Simulation summary

PBEsol predicts that TaWPt6 in P-6m2, #187 (remark: without LO-TO splitting) has a highest zone-center phonon frequency of 195 cm-1.
PBEsol gives Y4P3Sb in Cmmm, #65 a volume of 23.6 Å³/atom.
PBEsol gives BaSrZn2O2S2 in P3m1, #156 a bulk modulus of 65 GPa.
r2SCAN predicts that RbAg3Te2 in P-3m1, #164 (+1.6% (0001) biaxial strain, out-of-plane dimension fixed) has an energy relative to the unstrained cell of 2.102 meV/atom and a mean in-plane stress, positive in tension of 0.544 GPa.